First-principles data

[HSE06] RbVI3 (P63/mmc, No. 194) (remark: not the ground state): largest on-site spin moment = 2.814 μB [observed: ordered moment 1.4 μB (for V, extrapolated to 0 K)]
[PBEsol] Sc2Se3 (P21/m, No. 11): lowest optical-branch frequency at the BZ center (negative for an imaginary mode) = 64.11 cm-1